DFT results

| crystal | functional | A_iso(¹³C, C1) [MHz] |
|---|---|---|
| negatively charged NV center in diamond at a strain of (−1.8%, −1.8%, −1.8%) and a ¹³C abundance of 1.4% | r2SCAN with core polarisation | 156 |